tetragonal Cu1 Ge1 Nb1 (P4/nmm, tetragonal) was studied in r2SCAN, where its Drude lifetime of the electrons at 300 K in r2SCAN, with any correction for spin-orbit coupling equals 27.6 fs, its phonon-limited resistivity at 77 K by Ziman's formula in r2SCAN, with any correction for spin-orbit coupling equals 4.04 μΩ cm, its plasma energy in r2SCAN, with any correction for spin-orbit coupling equals 2.50 eV, its rise of the phonon-limited resistivity with temperature at 300 K in r2SCAN, with any correction for spin-orbit coupling equals 0.369 % per K, its ratio of the highest to the lowest resistivity by direction equals 1.40 and its phonon-limited resistivity at 300 K along the best direction equals 22.91 μΩ cm.